compound & space group & case & method & remark & result \\
\hline
Nb3S4 & P63/m & C substituting for S (4-fold site), 12.5% C & HSE & - & density of electronic states g(E) within roughly 0.4 eV on either side of the Fermi level 0.245 states/eV per atom \\
TiMoAlN & P$\bar{3}$m1 & neutral antisite Al on the Ti sublattice, 32-atom simulation cell & r²SCAN+SOC & - & density of electronic states g(E) within roughly 0.4 eV on either side of the Fermi level 0.586 states/eV per atom \\
HfNi$_9$Si$_2$ & P4/mmm & - & MS-B86bl & - & density of electronic states g(E) within roughly 0.4 eV on either side of the Fermi level 0.559 states/eV per atom \\
tantalum disilicide & P3$_2$12 & Sc-for-Ta substitution, 1 out of 9 & r²SCAN+rVV10 & - & density of electronic states g(E) within roughly 0.4 eV on either side of the Fermi level 0.256 states/eV per atom \\
La2Pd4Al3Si & P-4m2 & - & r²SCAN & - & density of electronic states g(E) within roughly 0.4 eV on either side of the Fermi level 0.576 states/eV per atom \\
BaPtGaSn$_2$ & I4mm & - & HSE & - & density of electronic states g(E) within roughly 0.4 eV on either side of the Fermi level 0.307 states/eV per atom; Voigt–Reuss–Hill shear modulus 33.31 GPa; E$_{VRH}$ 85.67 GPa; C$_{11}$ 108.5 GPa; C$_{12}$ 34.57 GPa; C$_{13}$ 51.46 GPa \\
U$_2$Ru$_2$Sn & P4/mbm & - & r²SCAN+SOC & - & density of electronic states g(E) within roughly 0.4 eV on either side of the Fermi level 1.669 states/eV per atom \\
ordered Mo$_{0.5}$W$_{0.5}$Pt$_3$Cu$_2$ & I4/mmm & - & optPBE-vdW & - & density of electronic states g(E) within roughly 0.4 eV on either side of the Fermi level 0.674 states/eV per atom; ΔE$_{mix}$ vs. P4/mmm MoPt$_3$Cu$_2$ and P4/mmm WPt$_3$Cu$_2$ -1.879 meV/atom \\
Ti5V8 & R-3m & neutral Ti vacancy (12-fold site), 52-atom cell & LDA & - & density of electronic states g(E) within roughly 0.4 eV on either side of the Fermi level 1.662 states/eV per atom \\
Hf2Ge & I4/mcm & Pb substituting for Ge, 1 in 8 & r²SCAN+SOC & - & density of electronic states g(E) within roughly 0.4 eV on either side of the Fermi level 0.391 states/eV per atom \\
YPt$_2$Al & R$\bar{3}$m & neutral Pt monovacancy, 32-atom simulation cell & rev-vdW-DF2 & - & density of electronic states g(E) within roughly 0.4 eV on either side of the Fermi level 0.482 states/eV per atom \\
alpha-copper(II) orthovanadate & P$\bar{1}$ & - & GGA-PBEsol & - & density of electronic states g(E) within roughly 0.4 eV on either side of the Fermi level 0.320 states/eV per atom; electron spin polarization in an energy window around E$_F$ -37.36 %; max. atomic spin moment m$_s$ 0.505 μ_B \\
SrZrPI & R3m & Na substituting for Sr, 1 in 7 & OFR2 & doubtful: the average over energy may be far from the value at the Fermi level itself, and can even change the other way & density of electronic states g(E) within roughly 0.4 eV on either side of the Fermi level 0.536 states/eV per atom \\
YbNi$_4$Cd & F$\bar{4}$3m & Fe-for-Ni substitution, 1 out of 16 & r²SCAN & doubtful; 4f moments left out & density of electronic states g(E) within roughly 0.4 eV on either side of the Fermi level 0.828 states/eV per atom; net μ$_{spin}$ per cell 8.076 μ_B \\
TiV$_2$Ir & F$\bar{4}$3m & Nb-for-vanadium substitution (next to 4 Ti and 4 V), 1 out of 16 & GGA-PBEsol & - & density of electronic states g(E) within roughly 0.4 eV on either side of the Fermi level 0.798 states/eV per atom \\
IrSn$_2$Pb$_2$ & Pnc2 & - & rev-vdW-DF2 & - & density of electronic states g(E) within roughly 0.4 eV on either side of the Fermi level 0.441 states/eV per atom \\
ZrTa$_3$Nb$_4$ & P4/mmm & Na-for-Zr substitution, 1 out of 4 & r²SCAN+SOC & - & density of electronic states g(E) within roughly 0.4 eV on either side of the Fermi level 1.332 states/eV per atom \\
L12 Pt$_3$Sn & Pm$\bar{3}$m & Ag-for-Pt substitution, 1 out of 24 & LDA & - & density of electronic states g(E) within roughly 0.4 eV on either side of the Fermi level 0.295 states/eV per atom \\
Ag$_5$BiTe$_6$ & C2/m & neutral antisite Bi on the Te sublattice (site 2 of 2), 36-atom simulation cell & r²SCAN & doubtful: the cells may differ in a second way, such as a distortion that only some of them made, so their differences needn't come from the stated change & density of electronic states g(E) within roughly 0.4 eV on either side of the Fermi level 0.465 states/eV per atom \\
Ta$_3$W$_2$Mo & Cmmm & neutral antisite Mo on the Ta sublattice (next to 2 Mo and 6 W), 36-atom simulation cell & GGA-PBEsol & - & density of electronic states g(E) within roughly 0.4 eV on either side of the Fermi level 0.662 states/eV per atom \\
Hf2Nb2CN3 & P4/mmm & neutral Hf vacancy (next to 2 C and 4 N), 32-atom cell & HSE & - & density of electronic states g(E) within roughly 0.4 eV on either side of the Fermi level 0.229 states/eV per atom \\
La4Br5Cl & C2/m & neutral La vacancy (next to 4 Br and 2 Cl), 30-atom cell & r²SCAN+SOC & - & density of electronic states g(E) within roughly 0.4 eV on either side of the Fermi level 0.415 states/eV per atom \\
Zr$_5$NbB$_4$C & C2/m & - & r²SCAN+SOC & - & density of electronic states g(E) within roughly 0.4 eV on either side of the Fermi level 0.392 states/eV per atom \\
TiW$_2$Al$_5$ & P4/mmm & neutral Ti monovacancy, 32-atom simulation cell & GGA-PBEsol & - & density of electronic states g(E) within roughly 0.4 eV on either side of the Fermi level 0.545 states/eV per atom \\